DFT results

Calculations on a Ga atom (bonded to 4 O at 1.79 to 1.86 Å) in amorphous InGaZnO4 of low density (5.24 g/cm³) (defect-free, quenched sample 3) with HSE06 on r²SCAN geometries (remark: such values missed their lab check; a learned potential made the glass) yield a ⁷¹Ga QCC (C_Q) of -16.7 MHz.